DFT results

When an interstitial Ag atom (Ag(i)) in monoclinic hafnia in P21/c (charge +2, spin 1/2, about Ci symmetry) is calculated with DD-PBE0 on HSE06 geometries, the net unpaired spin on all silver atoms combined is 0.40 electrons, the net unpaired spin on all hafnium atoms combined is -0.03 electrons and the net unpaired spin on all oxygen atoms combined is 0.62 electrons.